Calculated properties

When SiF(CH₃)₃* dissociation into SiF(CH₃)₂* and CH₃* on Mo(110) is calculated with RPBE//rev-vdW-DF2 (remark: a lower path, on which other bonds change too, may exist), the transition-state energy referenced to the vapour-phase reactant is 1.97 eV.
When the dissociation of adsorbed CH₃OH into adsorbed CH₃O and H on Ru(0001) at an EtCp precoverage of 1.3 nm⁻² (1.59 nm² cell) is calculated with RPBE//rev-vdW-DF2 (remark: any barrier to entering the layer is left out), the transition-state energy referenced to the vapour-phase reactant is 0.83 eV.